{"compound": "reaction Mo(PhEt)* → Mo(cyclo[C(CHCH3)CHCHCHCHCH])* + H* on Mo(321)", "system": "PhEt: ethylbenzene", "method": "harmonic transition-state theory on r2SCAN+rVV10//rev-vdW-DF2", "remark": "the same calculation in rev-vdW-DF2 missed its lab check on barriers; the barrier may be too low, as DFT didn't follow the whole path", "log10(kf/s⁻¹) at 200 °C": 9.1, "log10(kf/s⁻¹) at 300 °C": 9.8, "log10(kf/s⁻¹) at 400 °C": 10.4, "log10 of the reverse rate coefficient in s⁻¹ per surface site at 300 °C, for unit coverages of the reacting species": 4.0}
{"compound": "the reaction CCCC* → CCC* + C* on Ru(10-15)", "method": "harmonic transition-state theory on RPBE//rev-vdW-DF2", "log10(kf/s⁻¹) at 200 °C": 2.3, "log10(kf/s⁻¹) at 300 °C": 4.2, "log10(kf/s⁻¹) at 400 °C": 5.6, "log10 of the reverse rate coefficient in s⁻¹ per surface site at 300 °C, for unit coverages of the reacting species": 2.6}
{"compound": "*HCOO → *CO2 + *H over Rh(211)", "method": "harmonic transition-state theory on r2SCAN+rVV10//rev-vdW-DF2", "remark": "the same calculation in rev-vdW-DF2 missed its lab check on barriers; the slab's lower magnetic state isn't used", "log10(kf/s⁻¹) at 200 °C": 3.1, "log10(kf/s⁻¹) at 300 °C": 4.8, "log10(kf/s⁻¹) at 400 °C": 6.0, "log10 of the reverse rate coefficient in s⁻¹ per surface site at 300 °C, for unit coverages of the reacting species": 2.6}